formula; symmetry; system; functional; remark; result
ordered Ag3Ta0.5Nb0.5S4; P-4m2, No. 115; neutral Va_Ag defect (site 2 of 3), 32-atom cell; r²SCAN+D3(BJ)-ATM; -; "theoretical largest gap near EF 1.881 eV; theoretical HOMO-LUMO gap 0.000 eV"
LaPdIn2; -; (001)-oriented slab, about 11 Å thick; HSE06; -; workfunction 3.87 eV
YScAu2Ga2 (11-20) surface; P-3m1, No. 164; 8.8 Å film; HISS; -; DOS near EF (about ±0.2 eV) 0.344 states/eV per atom
VWSi4 (110) surface; P4/mmm, No. 123; 9.0 Å film; r2SCAN; -; "avg. NN distance rNN 2.515 Å; film thickness t from the outermost nuclear positions 6.828 Å; minimum interatomic distance 2.441 Å"
Rb2NaNbOF5; I4mm, No. 107; -; HSE06; doubtful: the average over energy may be far from the value at the Fermi level itself, and can even change the other way; DOS near EF (about ±0.4 eV) 0.278 states/eV per atom
Mn4Fe2PtNi3 (110) surface; P4mm, No. 99; 6.0 Å film; HSE06; -; net magnetization 2.40 μ_B/atom
Hf5N4; R-3m; O substituting for N (site 2 of 2), 1 in 16; vdW-DF-cx; doubtful: it includes the strain energy of another functional's geometry; substitution energy -0.95 eV
Pt3Pd3S11Cl; Cm, No. 8; close pair; r2SCAN; doubtful: it includes the strain energy of another functional's geometry; pair interaction energy (negative = attractive) 0.158 eV